DFT results

When a tantalum-on-tin substitution (TaSn) in SnSiO4 in I4_1/amd (25% Ta doping) is calculated with PW91 (remark: doubtful), the net spin moment of the cell is 0.315 μB and the largest spin moment on one atom is 0.059 μB. We ran PBEsol on a phosphorus-on-oxygen substitution (PO) (site 2 of 4) in Y2TaNbO8 in C2 (6.25% P doping) and found that its net spin moment of the cell is 1 μB and its largest spin moment on one atom is 0.308 μB. When a silicon-on-nitrogen substitution (SiN) in Al3NO3 in R-3m (substituted fraction x = 1/4) is calculated with PBE+D3(BJ) (remark: doubtful), the net spin moment of the cell is 0.115 μB and the largest spin moment on one atom is 0.070 μB. We ran PBE on a neutral zinc-on-manganese antisite defect (ZnMn) in MnZnS2 in Cm (32-atom supercell) and found that its net spin moment of the cell is 5 μB and its largest spin moment on one atom is 3.948 μB. We ran PBE on N substituting for O (next to 3 Mg and 2 Zn) in MgZnO2 in P-6m2 (12.5% N) and found that its net spin moment of the cell is 0.926 μB and its largest spin moment on one atom is 0.465 μB. We ran PBE on a neutral indium-site vacancy (VIn) (site 2 of 4) in In4GaP5 in Cm (30-atom supercell) (remark: doubtful) and found that its net spin moment of the cell is 1 μB. We ran PBE on a cadmium-on-indium substitution (CdIn) (next to 3 As and 1 P) in In3P2As in P3m1 (substituted fraction x = 1/12) (remark: doubtful) and found that its net spin moment of the cell is 0.216 μB and its largest spin moment on one atom is 0.020 μB. We ran PBEsol on a calcium-on-sodium substitution (CaNa) in NaLaTi2O6 (sodium lanthanum titanate) in I-42m (substituted fraction x = 1/4) (remark: doubtful: two programs disagree under PBEsol) and found that its net spin moment of the cell is 0.331 μB.